Computed values

Formula; Symmetry; Case; Theory; Remark; Substitution energy [eV]
Ga7P6As; Cm; phosphorus-site selenium (site 1 of 6), on 1 of 12 sublattice sites; optPBE-vdW; -; 0.65
Ir-Rh-Pt compound IrRh2Pt; P4/mmm; rhodium-site gold, on 1 of 16 sublattice sites; HSE06 hybrid DFT; doubtful: it includes the strain energy of another functional's geometry; 1.04
CsCeCuS3 (cesium cerium copper sulfide); Cmcm; cerium-site lanthanum, on 1 of 6 sublattice sites; HSE06 hybrid DFT; doubtful: it includes the strain energy of another functional's geometry; 1.56
BaSrMg2Si2; P4mm; Sb substituting for Si (site 2 of 2), 1 in 16; MS2; doubtful: it includes the strain energy of another functional's geometry; -1.06
β′-MoO3; P21/c; molybdenum-site ruthenium (site 2 of 2), on 1 of 8 sublattice sites; r2SCAN+rVV10; doubtful: it includes the strain energy of another functional's geometry; 5.65
Cu3AsTe4; Pmn21; arsenic-site antimony, on 1 of 4 sublattice sites; HSE06 hybrid DFT; -; -0.22
Sc5GeS5; C2/m; Cl substituting for S (site 2 of 3), 1 in 20; r2SCAN meta-GGA; -; 0.64
W3Se2Te4; P3m1; selenium-site nitrogen (site 2 of 2), on 1 of 8 sublattice sites; rVV10; -; 1.25
Zr5NbC6 (zirconium niobium carbide); C2/m; carbon-site nitrogen (site 2 of 2), on 1 of 18 sublattice sites; HSE06 hybrid DFT; -; -1.83
IrIn3; P42/mnm; Hg substituting for In (2-fold site), 1 in 24; r2SCAN+SOC; doubtful: it includes the strain energy of another functional's geometry; -0.10
LiSn2BiSe4; P2/m; Zn substituting for Bi, 1 in 4; HSE06 hybrid DFT; doubtful; -0.17
Hf-V-Mo compound HfV8Mo3; P3m1; vanadium-site manganese (site 4 of 4), on 1 of 24 sublattice sites; r2SCAN+rVV10; -; -0.04
Pb3SnS4 (lead tin sulfide); P21/m; lead-site antimony (site 2 of 3), on 1 of 12 sublattice sites; r2SCAN meta-GGA; -; 1.63
RhPt2ZnO6; Cmmm; Au substituting for Pt, 1 in 6; HSE06 hybrid DFT; doubtful: the cell isn't fully relaxed; 2.85
L12 NbRu3; -; niobium-site palladium, on 1 of 8 sublattice sites; PET-OMAD-S (machine-learned potential); -; 1.96
Mn4As6S3; R3m; Si substituting for As (site 2 of 4), 1 in 12; AM05; doubtful: it includes the strain energy of another functional's geometry; 0.14
In4PAsSb2; P3m1; arsenic-site bismuth, on 1 of 4 sublattice sites; mBEEF; doubtful: it includes the strain energy of another functional's geometry; 0.66
YInO3; P63cm; Pt substituting for In, 1 in 6; MS0; doubtful: it includes the strain energy of another functional's geometry; 4.39
Zr-Mo-Ag compound Zr6MoAg; C2/m; molybdenum-site rhenium, on 1 of 4 sublattice sites; PET-OMat-S (machine-learned potential); -; -0.46
PtTe; R-3m; Re substituting for Pt, 1 in 14; r2SCAN meta-GGA; doubtful: it includes the strain energy of another functional's geometry; 2.28
LaAuGe (lanthanum gold germanide); P-6m2; germanium-site indium, on 1 of 12 sublattice sites; r2SCAN meta-GGA; -; 0.65
Mg3FeAl9Si5; P-62m; Cd substituting for Al (3-fold site), 1 in 18; r2SCAN meta-GGA; doubtful; 0.96
Ga5Al3As2Sb6; Pm; arsenic-site germanium (next to 2 Al and 2 Ga), on 1 of 4 sublattice sites; HSE06 hybrid DFT; -; 1.44
LaPdP (lanthanum palladium phosphide); P63/mmc; palladium-site platinum, on 1 of 8 sublattice sites; r2SCAN+SOC; -; -0.25